Simulation summary

At the r²SCAN+rVV10 level, PH3 adsorbed on amorphous HfO₂ surface with an OH density of 6.7 nm⁻² (1.19 nm² cell) (remark: one patch of a glass that a learned potential made) shows a minimum interatomic distance between P of the adsorbed molecule and Hf of the substrate surface of 2.98 Å and a sum of the Bader net atomic charges over the adsorbed molecule of 0.05 e.